DFT results

InSc2Se (#194), Pb-on-In substitution (PbIn), 1 out of 8 / DFT-HSE06 / electronic density of states near the Fermi level (within about 0.4 eV) 0.434 states/eV per atom
Pt2Pd3Yb (#65) / SevenNet-0 (machine-learned potential) / bulk elastic modulus 144 GPa
B3NPAs (#8), (010) face, 7.4 Å thin film / SG4 / VBM depth below vacuum 5.37 eV
TaIrCo4 (F-43m), Fe substituting for Co, 1 in 16 / DFT-HSE06 (remark: doubtful: it includes the strain energy of another functional's geometry) / substitution energy E_sub -0.66 eV
KSnH (P21/m) / sX-LDA / computed bandgap 0.52 eV
Ir3Zn2Ga (Cmmm), (010) surface, 19.1 Å film / DFT (LDA) (remark: doubtful: it includes the strain energy of another functional's geometry) / surface formation energy 2.63 J/m²
ZrAuGa (P-6m2), (11-20) surface, 8.7 Å film / r²SCAN-L / electronic density of states near the Fermi level (within about 0.2 eV) 0.775 states/eV per atom
double perovskite ReCoBa2O6, Cd-on-Co substitution (CdCo), 1 out of 4 / TASK (remark: not the ground state; doubtful) / total magnetization of the cell 5 μ_B / highest spin magnetic moment among all atomic sites 2.624 μ_B
PdLaSi (#194), As-on-Si substitution (AsSi), 1 out of 8 / DFT-HSE06 / substitution energy E_sub -1.40 eV
BaPt4In6 (I-42m), (100) surface, 10.6 Å film / r²SCAN+D3(BJ)-ATM / electronic density of states near the Fermi level (within about 0.2 eV) 0.514 states/eV per atom
ordered Mg0.2Cd0.8Se (#8) / DFT-PBEsol / formation energy -0.70 eV per atom
ScLa3O6 (#38) / optPBE-vdW / computed lowest direct bandgap 3.839 eV
Ir4NbSn7 (Fd-3m), far pair / optPBE-vdW (remark: doubtful: it includes the strain energy of another functional's geometry) / pairwise interaction energy ΔE_int (positive = repulsive) 0.678 eV
Au2CuAg5 (I4/mmm) / DFT-PBEsol / bulk elastic modulus 137 GPa
TiCuNaF6 (#149) / MS1 (remark: doubtful) / directionally averaged hole effective mass (harmonic mean) 5.027 m_e
ReVWMoS8 (#8) / HSE06+D3(BJ) (remark: doubtful: it includes the strain energy of another functional's geometry) / W2VReS8–Mo2VReS8 mixing energy (Imm2 endmembers as reference) -1.160 meV per atom
Na2ZnPH (P21/m), (100) surface, 17.9 Å film / DFT-PBEsol / VBM depth below vacuum 2.18 eV
ordered Sn1.25Ge0.75Te (#8) / r²SCAN+rVV10 / mean atomic volume 32.7 Å³/atom
Fr2ZnCdSbAs (Cm) / PET-MAD-S 1.6 (machine-learned potential) / aggregate shear-wave velocity V_S 1.499 km/s / Debye temperature Θ_D from the average sound velocity 148.9 K
BiSb3Se4Te2 (#8) / PET-OMat-S+D3(BJ) (machine-learned potential) / lowest ω_opt(Γ) (< 0 if imaginary) 38.27 cm⁻¹
alpha-Al2O3 (#167) / LAK / computed widest band gap in the vicinity of the Fermi level 7.556 eV / computed gap between the highest occupied and lowest unoccupied levels 7.556 eV [experiment: band gap 8.8 eV (α, direct)]
Zn5Co6Hf (#65), (010) face, 18.2 Å thin film / DFT-HSE06 (remark: doubtful: the cells may be in different spin or electronic states, so their differences needn't come from the stated change) / electronic density of states near the Fermi level (within about 0.2 eV) 0.435 states/eV per atom
Nb5HfC4 (#2) / DFT-r2SCAN / cell length a 3.157 Å / lattice parameter b 6.336 Å / lattice constant c 7.074 Å
Al2Cu2Ni, (010)-oriented slab, thickness ≈ 7 Å, indexed as {001} in the underlying tetragonal cell, In substituted for the outermost Al / SG4 / E_vac − E_F 4.31 eV
In4AgPd3Ba2 (#21), Tl-on-In substitution (TlIn) (site 2 of 3), 1 out of 12 / DFT-r2SCAN / electronic density of states near the Fermi level (within about 0.4 eV) 0.546 states/eV per atom
full-Heusler HfNi2Sn (Fm-3m), (110) surface, 4.4 Å film / DFT-HSE06 / E_vac − E_F 4.18 eV
Fe2Zn25Se27 (#119), middle impurity pair / DFT-r2SCAN / total magnetization of the cell 8 μ_B / highest spin magnetic moment among all atomic sites 3.438 μ_B
CuAg3Cd2Si2Te8 (C2) / DFT-PBEsol / Cu2CdSiTe4–Ag2CdSiTe4 mixing energy (I-42m endmembers as reference) 2.367 meV per atom
AuIr3Ca2Ge4 (#115) / DFT-PBEsol / electronic density of states near the Fermi level (within about 0.4 eV) 0.548 states/eV per atom
Re6V5Si (#65) / N12 / mean atomic volume 13.4 Å³/atom
SnAgPd4 (#12) / MS-PBEl (remark: doubtful: it includes the strain energy of another functional's geometry) / formation energy -0.33 eV per atom
Co8Rh5Ir3 (#156), Cu-on-Co substitution (CuCo) (site 8 of 8), 4.17% Cu-doped / DFT-PBEsol / electronic density of states near the Fermi level (within about 0.4 eV) 1.173 states/eV per atom / electron spin polarization in an energy window around E_F -20.72 % / total magnetization of the cell 42.55 μ_B / highest spin magnetic moment among all atomic sites 1.817 μ_B